Computed values

As1 Ba1 Br1 Sr1 (R3m)
functional: GGA-PBEsol
shear modulus (Hill average): 13.25 GPa
Young's modulus (Hill average): 34.25 GPa
elastic constant C11: 50.67 GPa
elastic constant C12: 19.77 GPa
elastic constant C13: 13.83 GPa

Br1 Cl2 Sc1 (P1)
functional: DFT-LDA
remark: doubtful: it includes the strain energy of another functional's geometry
energy of mixing from ScBr3 and ScCl3 in the R-3 structure: 2.734 meV/atom